Simulation summary

With r²SCAN+rVV10//rev-vdW-DF2, we obtain for SiH3SiH2 on Mo(110) with 1.7 preadsorbed (CH3)3CN per nm² (cell cross-section 1.75 nm^2) (remark: the same calculation in rev-vdW-DF2 missed its lab check on clean surfaces) an E_form using SiH4 gas and H2 gas as references of -2.60 eV.
Calculations on the reaction Ge-S + H2O → Ge-OH + H-S of one molecule with one Ge-S bond in GeS2 (amorphous) (single typical site: bond length 2.22 Å, Ge under attack with 4 S neighbors, departing S with 2 Ge neighbors and a bond angle of 100°) with PBE0-D3(BJ) on r²SCAN+rVV10 geometries (remark: not checked against measurements; a learned potential made the glass) yield a pre-reaction complex (PRC) formation energy from the free gas molecule and the empty glass host of -0.28 eV.
Calculations on the reaction Mo(NH3)F2* → Mo(NH2)F2* + H* on Mo/N-terminated β-Mo2N(001) with optB88-vdW//rev-vdW-DF2 (remark: the same calculation in rev-vdW-DF2 missed its lab check) yield a transition-state energy relative to the adsorbed reactant of 1.07 eV.
Calculations on the etch step (*O)Si(OH)3 + H2O(g) + H2O(g) → *OH + H2O(g) + Si(OH)4(g) (H2O breaking the last Si-O back bond, with a second H2O as the proton's relay; once the site has reacted with 2 H2O) on OH-terminated amorphous SiO2 (4.1 OH nm⁻²) (four-coordinate Si site, Si-O = 1.61/1.61/1.63/1.65 Å in the initial state, 1.63 Å bond dissociates, 1.45 nm² periodic cell) with transition-state theory on HSE06-D3(BJ)//r²SCAN+rVV10 (remark: r2SCAN+rVV10 missed its lab check on barriers; a higher saddle may lie on the way; one patch of a glass that a learned potential made; one site of one small amorphous model; the products lie above the transition state; the surface is metastable, as it has a lower form) yield a log10 of the rate constant in s⁻¹ for passage from the adsorbed state through the TS at 25 °C of -17.3, a log10 of the rate constant in s⁻¹ for passage from the adsorbed state through the TS at 250 °C of -5.6 and a log10 of the rate constant in s⁻¹ for passage from the adsorbed state through the TS at 600 °C of 0.6.
With r²SCAN+rVV10//rev-vdW-DF2, we obtain for the reaction (CH3)3CN* → CH3C(CH2)(CH3)N* + H* on Si-terminated tetragonal WSi2(112) (remark: not checked against measurements) a ΔrE for separately adsorbed species of -0.66 eV.
Calculations on an N atom (in C6H18HfN3; bonded to 2 C and Hf, and to Ga of the surface) of the adsorbed product of the step O-H* + Hf(NMe2)4 → O-Hf(NMe2)3* + HNMe2 on OH-covered β-Ga2O3(010) (terminal hydroxyl density 5.8 nm⁻², bridging hydroxyl density 5.8 nm⁻²) (coverage 0.73 × 10¹⁴ cm⁻²) with r²SCAN ΔSCF on r²SCAN+rVV10 geometries (remark: its lab check passed, but had no case like this; the product may have lower forms) yield a N 1s core ionization energy (relative to the vacuum level of the surface with no adsorbate, calibrated using one experimental peak) of 402.68 eV.
Calculations on Ni at the Cu/β-Si3N4 coincidence phase boundary, (111) plane of Cu against (0001) plane of β-Si3N4 (1 solute per 0.50 nm², 9:1 surface unit cell match, twist angle 0°, Si3N4 strain -0.3% and -0.3%) with PBEsol (remark: the same calculation in r2SCAN missed its lab check; an idealized interface, with no sites tried inside the Si3N4; the conductor would break within itself first; the fracture surfaces are metastable; includes a transfer of charge that parted faces wouldn't have) yield a Rice-Wang ΔW_sep per solute, solute retained on the cleaved Si3N4 surface (< 0 embrittling) of 0.87 eV.
Calculations on substitutional gallium in Si (charge state -1, free-carrier scattering neglected, defect concentration 1 × 10²⁰ cm⁻³) with HSE06 (partly with r²SCAN force constants) + T-matrix and Boltzmann transport (remark: the same calculation in r2SCAN missed its lab check on dopants that give free carriers) yield a relative reduction in κph (300 K) of 42 % and a defect contribution to the thermal resistivity at room temperature of 4.1 m K/kW.
Calculations on an adatom of Ta on free-standing monolayer 2H-WSe2 with dielectric-dependent range-separated hybrid r²SCAN (remark: the same atoms are lower as another defect; such values missed their lab check) yield a (+/0) thermodynamic transition level above the valence band edge of 1.19 eV, a (+/0) thermodynamic transition level below the conduction band edge of 1.39 eV, a vacuum-aligned ε(+1/0) of -4.58 eV, a (0/−) thermodynamic transition level above the valence band edge of 1.99 eV, a (0/−) thermodynamic transition level below the conduction band edge of 0.59 eV and a vacuum-aligned ε(0/-1) of -3.78 eV.
Calculations on a Si dangling bond with two Ge back bonds and one O back bond near the interface between a HfO2/SiO2 stack and Si0.75Ge0.25(001) strained to the Si lattice constant (0.4 Å into the Si0.75Ge0.25 from interface 4, the lower (001) face of Si0.75Ge0.25 against SiO2, total charge 0, reaction: Si-H → bare Si + H on a nearby anion) with HISS (remark: one path at one site in one model; the products have a lower arrangement; the same calculation in HSE06 missed its lab check) yield a reverse activation energy of 0.10 eV and a reaction energy of 2.80 eV.
With PBEsol, we obtain for a stack of orthorhombic Hf0.5Zr0.5O2 between W(001) electrodes with 6.0 more O per nm² (the stack's interface 2) (remark: one small model of the interface; the same calculation in HSE06 failed its lab check on electron barriers) a hole barrier height from the Fermi level to the oxide VBM of 2.47 eV.
With RPBE ΔSCF on r²SCAN+rVV10 geometries, we obtain for a surface Pt atom (bonded to 9 Pt, and to Ru of the adsorbate; 0.2 Å above the adsorbate-free surface's top heavy atom) beside the adsorbed product of the step RuCp2 → C10H9Ru* + H* (RuCp2 dissociates at a C-H bond of a ring) on bare Pt(111) (coverage 0.94 per nm²) (remark: its lab check passed, but had no case like this; the program warned about the relaxation's electronic state; the product may have lower forms) a BE(Pt 4f7/2) relative to the Fermi edge with single-line experimental calibration of 70.82 eV and a Pt 4f7/2 binding energy shift relative to the substrate peak of -0.24 eV.
With r²SCAN with HSE06 band edges, we obtain for an oxygen-for-fluorine substitution in rhombohedral AlF3 (remark: this method missed its lab check on levels) an E_ZPL (electron capture, initial charge 0) of 5.28 eV, a Franck-Condon shift dFC for capture of an electron by a center of charge 0 of 1.86 eV, a ⟨ħω⟩ (e⁻ capture, initial q = 0) of 73 meV, a lower-bound Huang-Rhys factor for capture of an electron by the defect with charge 0 of 25.6, a classical electron capture barrier for charge state 0 of 1.58 eV and an emission FWHM at room temperature for electron capture in charge state 0 of 0.92 eV.
Calculations on the etch step *RuO + *Cl → RuOCl(g) (the Ru is an adatom, and takes Cl from the terrace) on Ru(0001) at a terrace loading of 4.0 Cl/nm² (1.01 nm^2 surface supercell) with RPBE//r²SCAN+rVV10 (remark: not checked against measurements; a higher saddle may lie on the way; the product is barely a minimum) yield an energy barrier of the back reaction from the adsorbed products of 0.02 eV.
With rev-vdW-DF2 with HSE06 band edges, we obtain for a rhodium-for-gallium substitution in GaN (using elemental reference phases for the atomic chemical potentials) (remark: not checked against measurements) an energy of defect formation with the Fermi level at the gap centre of 4.79 eV and a favored charge state for the Fermi level at the gap center of 1 e.
With r²SCAN+rVV10, we obtain for a full inhibitor layer of (dimethylamino)trimethylsilane (bound by SiMe3(NMe2) + H* → SiC3H9* + C2H7N) on hydroxylated wurtzite ZnO(0001), with 5.6 bridging OH per nm² (1.44 nm² cell, 2.8 molecules per nm²) (remark: this layer may not form) a diameter of the largest hole left once the weakest-bound molecule is removed of 5.7 Å, a van der Waals footprint of the molecules as a fraction of the surface area of 0.90, a diameter of the largest gap in the layer of 0.9 Å and a ⟨z_top⟩ of the adsorbed molecules relative to the surface of 3.6 Å.
Calculations on substitutional bromine in diamond (C) with HSE06 yield a d_min(Br–C), q = 0 of 1.83 Å, a Δr(Br) from the lattice site, q = 0 of 0.31 Å, a d_min(Br–C), q = -1 of 1.82 Å and a Δr(Br) from the lattice site, q = -1 of 0.35 Å.
Calculations on (dimethylamino)trimethylsilane adsorbed on monoclinic HfO2(-111) hydroxylated to 2.3 OH/nm² at terminal sites and 2.3 OH/nm² at bridging sites (1.31 nm² surface unit cell, gas-phase pressure of 10 Pa) with transition-state theory on optB88-vdW//r²SCAN+rVV10 (remark: not checked against measurements) yield a common logarithm of the fraction of sites occupied by the intact molecule at equilibrium at 250 °C, disregarding reactions of -5.2.
Calculations on the reaction Br* + H* → HBr (ligand's removal by adsorbed hydrogen; following HBr → Br* + H*) on clean iridium (111) surface (periodic surface cell, 1.02 nm²) with r²SCAN+rVV10 yield a transition-state interatomic distance of the H–Br bond made in the reaction of 1.46 Å, a d(H–Ir) at the TS (bond cleaved) of 2.58 Å, a TS bond length r(Br–Ir), shortest of 3 bonds broken in the reaction of 2.66 Å, a length of the longest of 3 scissile Br–Ir bonds in the TS geometry of 3.94 Å and a lower bound on the magnitude of the imaginary frequency at the transition state of 162 1/cm.
With PBEsol + Boltzmann transport, we obtain for Al-terminated θ-CuAl2(001) with a flat, clean surface (simulation cell covering 144 Å² of surface) (remark: the same calculation in r2SCAN missed its lab check on pure metals) a diffuse scattering fraction 1 - p (0 for specular scattering) of 0.172, a Δρ·d per surface, thick-film limit of 3.27 μΩ cm nm, a diffuse scattering fraction 1 - p before relaxation (0 for specular scattering) of 0.174 and a resistivity increase due to surface scattering times film thickness, per surface, for thick films with specularity set to zero of 18.98 μΩ cm nm.
With rev-vdW-DF2, we obtain for one tin atom incorporated on the iridium sublattice of IrSi at 0.8 Å below the silicon-terminated (011) face (b < a < c setting, Sn relaxes off-site) (remark: this method missed its lab check on pure metals; reference state: a whole plane shifted sideways, so it may depend on the slab's size; reference state: metastable, as a structure with a displaced host atom lies lower) an energy of the impurity at this site relative to the same kind of site 3.5 Å deep (negative means more stable here) of -1.80 eV.
Calculations on an isolated pair of neutral V and Hg atoms (lowest electronic state found, relative to the separate atoms) with scalar-relativistic MP2 (remark: not checked against measurements) yield an interatomic potential at 1.6 Å of 15.28 eV, an interatomic potential at 1.8 Å of 6.950 eV, an interatomic potential at 2 Å of 2.957 eV, an interatomic potential at 2.2 Å of 1.050 eV, an interatomic potential at 2.4 Å of 0.182 eV and an interatomic potential at 2.6 Å of -0.146 eV.
With r2SCAN, we obtain for an H atom (neighbours Zn at 1.72 Å (which has 3 O), In at 1.91 Å (5 O); nearest O at 2.80 and 2.87 Å) at an O vacancy holding one H (charge -1; as H on metal; the missing O was bonded to 2 In and 2 Zn; nearest metals Zn at 1.9 Å, In at 2.0 Å, In at 2.5 Å, Zn at 2.8 Å and In at 3.5 Å) in amorphous InGaZnO4 (cooled at 270 K/ps) (remark: such values missed their lab check, which had only other elements; a learned potential made the glass; metals trap two of the electrons, and in HSE06 such forms are almost never as stable as charge +1; includes a lasting rearrangement of the glass) a ²H NMR quadrupolar coupling parameter C_Q of 0.042 MHz and an electric-field-gradient (EFG) asymmetry η of 0.73.
Calculations on HfO2:Si (Pca2₁, Si on 6.25% of cation sites) ((111) layer under equibiaxial strain of +2%, one Hf30Si2O64 special quasi-random cell, domain-wall-free polarization reversal through the tetragonal phase) with PBEsol (remark: the same calculation in r2SCAN+rVV10 missed its lab check; the polar phase is strongly distorted; the tetragonal structure is distorted; real films switch at far lower fields) yield an intrinsic Ec from the steepest slope of the path (forward) of 35.2 MV/cm and an intrinsic coercive field from the maximum slope of the switching path, backward of 10.4 MV/cm.
With HSE06-D3(BJ)//r²SCAN+rVV10 with a ωB97M-V cluster correction, we obtain for the etch step (*N)2(*NH)SiF + HF(g) + NH3(g) → (*N)(*NH)SiF2 + *NH + NH3(g) (HF breaking the Si-N back bond (to *N), with NH3 as the proton's relay) on β-Si3N4(0001) surface with 6.0 OH groups and 6.0 NH groups per nm² (supercell cross-section 1.50 nm²) (remark: not checked against measurements; a better way to the gas may need less; the surface is metastable, as it has a lower form) an energy required to desorb the volatile reaction product of 0.39 eV.
With PBEsol + Kubo-Greenwood, we obtain for amorphous CuAl (a-CuAl) (prepared by melt quenching, static atoms) (remark: the same calculation in r2SCAN missed its lab check on glasses; a learned potential made the glass) a residual dc resistivity of 66.9 micro-ohm cm.
Calculations on an O atom (bonded to 3 Ga; 3.00 Å from the defect) at an O vacancy holding one H (charge +1; as H on metal; the missing O was bonded to 1 In and 2 Ga; nearest metals Ga at 1.9 Å, Ga at 2.0 Å, In at 2.3 Å, In at 3.3 Å and Ga at 3.5 Å) in amorphous In-Ga-O with In:Ga = 1:2 with HSE06 on r²SCAN geometries (remark: such values missed their lab check; a learned potential made the glass) yield a ¹⁷O quadrupolar coupling constant C_Q of 6.76 MHz.
Calculations on nitrogen substituting for oxygen in amorphous indium gallium zinc oxide (In:Ga:Zn = 2:2:1) (charge state 0, N–Ga bond length 1.85 Å, N–In bond lengths 2.12 and 2.15 Å) with r2SCAN (remark: a learned potential made the glass) yield a Bader charge on that N atom of -1.12 e.
Calculations on the gas-phase dissociative electron attachment e⁻ + MoOCl(NMe2) → MoO(NMe2) + Cl⁻ with B2GP-PLYP-D3(BJ)//ωB97X-D3(BJ) (remark: not checked against measurements; a ground state's spin is unsure) yield a thermochemical reaction threshold ΔE(0 K) of 0.99 eV.
Calculations on a calcium-for-carbon substitution in beta-SiC (using elemental reference phases for the atomic chemical potentials) with HSE06 (remark: not checked against measurements) yield an energy of defect formation with the Fermi level at the gap centre of 9.01 eV, a favored charge state for the Fermi level at the gap center of 2 e, a defect formation energy of the +4 charge state for EF at the valence band edge of 5.37 eV, a defect formation energy of the +3 charge state for EF at the valence band edge of 5.78 eV, a defect formation energy of the +2 charge state for EF at the valence band edge of 6.78 eV and a defect formation energy of the +1 charge state for EF at the valence band edge of 8.31 eV.
Calculations on a single Ti adatom on freestanding graphene with one C vacancy, lattice expanded 4% in both in-plane directions with RPBE on r²SCAN+rVV10 geometries (remark: the same calculation in r2SCAN+rVV10 missed its lab check) yield a binding strength at the deepest site, measured from the isolated atom (positive if bound) of 8.43 eV and an energy of the most strongly bound site measured from the adatom state on the pristine sheet of -6.84 eV.
Calculations on Li on Al's site in wurtzite AlN [P63mc] (neutral, 2 unpaired electrons, averaged over directions) with r²SCAN + T-matrix and Boltzmann transport (remark: this method missed its lab check; leaves out scattering by the defect's spin or reorientation; the change in the bonds probably reaches beyond the atoms calculated; rough, as its electronic state depends on the k-points) yield a kL (300 K, defect conc. 1e17 cm⁻³) of 344 W/mK, a lattice thermal conductivity κL (300 K, 1e18 defects/cm³) of 337 W/mK, a lattice thermal conductivity (LTC) with 1 × 10^19 defects/cm^3 at room temperature of 283 W/mK, a lattice thermal conductivity κL (300 K, 1e20 defects/cm³) of 140 W/mK and a lattice thermal conductivity κL (300 K, 1e21 defects/cm³) of 43.1 W/mK.